{"compound": "Ti4Cd3", "space_group": "I4/mmm", "system": "(105) surface", "method": "r²SCAN", "surface energy per unit area [J m⁻²]": 1.6}
{"compound": "Sc3NS3", "space_group": "Pnma", "system": "(1 0 0) face", "method": "r²SCAN", "surface energy per unit area [J m⁻²]": 0.4}